DFT results

adsorbate-free W(110) against non-crystalline Si3N4 with 4.3 NH2 and 4.3 NH per square nanometre, initial uptake of triethylaluminium after the inhibitor aniline (100 Pa; a full layer wherever it stays), precursor at 10 Pa | transition-state theory on optB88-vdW//r2SCAN+rVV10 (no better than guessing on published processes) (remark: r2SCAN+rVV10 missed its lab check on sticking probabilities; first steps on ideal surfaces, not a film's selectivity; one patch of a glass that a learned potential made; the limits are for a further step that takes 1 s or no time; the slab has a lower form; this approach missed its lab check on selectivity; uptake on W(110) may be too high) | log10 uptake-rate ratio, W(110) over Si3N4, at 350 °C (lower bound) -1.0 | upper limit of log10 of the uptake rate on W(110) over that on Si3N4 at 350 °C 0.6